[PBE+SOC] TaMoSSe3 (space group P3m1), As substituting for Se (site 2 of 3), under +1% of biaxial strain in the (0001) plane, 16.7% As: average DOS within approximately ±0.4 eV of the Fermi level = 0.464 states/eV per atom
[LAK] Si4GeSn3 (space group P2), Bi substituting for Si (site 1 of 3), 25% Bi: average DOS within approximately ±0.4 eV of the Fermi level = 0.199 states/eV per atom